Calculated properties

| Formula | Space group | Theory | Result |
|---|---|---|---|
| Fe1 La1 Mg1 O6 Sn1 | Pc | DFT-HSE06 | theoretical E_g^dir 3.78 eV; bandgap calculated with spin–orbit coupling (SOC) 3.75 eV |
| K2Cu(C2O4)2·4H2O | P21/c | r2SCAN+U+rVV10 | magnetization M 0.04 μB per atom |
| Al1 Zn5 | Amm2 | DFT-r2SCAN | ε_2 at 3 eV excluding the intraband (Drude) term 11; ε_2 at 5 eV excluding the intraband (Drude) term 1.5 |
| La1 O5 Pu1 | C2/c | r2SCAN+U | number of 5d electrons per lanthanum atom in filled states 1.0; La 5d-band center vs. VBM (occupied states) -2.41 eV; number of 4f electrons per lanthanum atom in filled states 0.2; La 4f-band center vs. VBM (occupied states) -1.54 eV; number of 6d electrons per plutonium atom in filled states 1.6; Pu 6d-band center vs. VBM (occupied states) -3.14 eV |
| C6H7CdI2NO | P-1 | r2SCAN+rVV10 shifted to the HSE06 gap | index of refraction at 589 nm along a principal axis tilted 13° from a 1.74; refractive index at 589 nm at 23° to the c axis 1.95; principal refractive index at 589 nm (31° from b) 2.07 |
| Pt1 Rh1 W1 | I4mm | DFT-r2SCAN | ε_2 at 0.5 eV excluding the intraband (Drude) term 58; ε_2 at 0.75 eV excluding the intraband (Drude) term 66; ε_2 at 1 eV excluding the intraband (Drude) term 75; ε_2 at 1.25 eV excluding the intraband (Drude) term 54; ε_2 at 1.5 eV excluding the intraband (Drude) term 52; ε_2 at 2 eV excluding the intraband (Drude) term 29 |
| Ba2 Ge1 O1 Zn1 | P21/m | r2SCAN+rVV10 | m_e* 0.58 m_0 |
| Cs2Ac2USe6 | C2/m | r2SCAN+rVV10 | m_e* 10.00 m_0 |